{"compound": "rhombohedral AlNaS2", "space_group": "R-3m", "method": "RPA@r2SCAN", "E_form [eV/atom]": -1.5}